Simulation summary

We ran HISS on a near-interface V_Si for SiO₂ on polar-face 4H-SiC (model 4) (6.4 Å into the 4H-SiC from interface 2, the C face, (000-1), of 4H-SiC against SiO2, at a site bonded to 4 C) (remark: one site in one model; a metastable level in HSE06; the defect moves or rebonds away from this site; the same calculation in HSE06 missed its lab check) and found that its (+1/-1) charge transition level above the VBM of 4H-SiC is 2.20 eV.